{"compound": "reaction Al(CH3CH(CH2)CH3)2(hfac)* → Al(CH3CH(CH2)CH3)2* + hfac* on Al/Cu-terminated θ-CuAl2(101)", "system": "hfac: hexafluoroacetylacetonate", "method": "rev-vdW-DF2", "remark": "the surface itself rearranges; DFT didn't follow the whole path", "dTS(Al-O), breaking bond [Å]": 4.24, "imaginary frequency of the transition state (magnitude, rigid slab) [cm⁻¹]": 46, "net QTAIM charge on the adsorbate in the transition state [e]": -1.59, "ZPE difference between transition state and initial state [eV]": -0.06}
{"compound": "reaction Al(dmap)I2* → AlI2* + dmap* on Al/Cu-terminated η2-CuAl(001) (axes b < c < a)", "system": "dmap: 1-dimethylamino-2-propoxide", "method": "rev-vdW-DF2", "dTS(Al-O), breaking bond [Å]": 3.29, "imaginary frequency of the transition state (magnitude, rigid slab) [cm⁻¹]": 25, "net QTAIM charge on the adsorbate in the transition state [e]": -0.88, "ZPE difference between transition state and initial state [eV]": -0.03}